Calculated properties

β-trisilicon tetranitride, P_Si–H_i complex, lowest-energy configuration for each charge state | r2SCAN (remark: the pair may not be bound; not checked against measurements) | ΔV_rel (q = +2, EF = EV) -0.5 Å^3 | V_rel (q = +2, EF = CBM) 4.1 Å^3 | dΔE_f/dε for (001) in-plane biaxial strain (positive in tension), q = +2, εF = 0 at the VBM -25 meV/% | strain derivative of the defect formation energy for uniaxial stress along [100] (tensile strain positive), charge state +2, EF at the VBM, minimum over defect orientations -18 meV/% | upper limit over orientations of the formation energy vs. tensile strain slope, uniaxial stress along [100], charge +2, Fermi energy at the valence band edge 0 meV/%